Simulation summary

Calculations on a surface Si atom (bonded to 3 Si, and to C of the adsorbate; 0.6 Å below the adsorbate-free surface's top heavy atom; one of 2 alike) beside intact adsorbed CH2 on H-covered Si(100)-p(2×1) with all dimers doubly occupied (one H per dimer Si) (adsorbate coverage of 0.85 per nm²) with r²SCAN on r²SCAN+rVV10 geometries (remark: at best metastable, as a reacted form is lower; a bond of the surface opens) yield a ground-state Bader charge of Si of 0.74 e and an atoms-in-molecules (AIM) charge on Si with the core vacancy present and its charge counted of -0.71 e.
Calculations on a nitrogen–sodium defect pair (N_{O}–Na_{i}) in quartz (silicon dioxide) [P3221] (in the q = 0 charge state) with r2SCAN meta-GGA yield a Bader charge on a single Si atom at 2.0 Å from the defect centre of 3.21 e, a Bader charge on a single O atom at 2.2 Å from the defect centre of -1.65 e, a Bader charge on a single Si atom at 2.3 Å from the defect centre of 3.21 e, a Bader charge on a single O atom at 2.8 Å from the defect centre of -1.64 e, an O Bader charge (mean of 3 atoms, 2.9 Å from defect centre) of -1.64 e and a Bader charge on a single O atom at 3.1 Å from the defect centre of -1.63 e.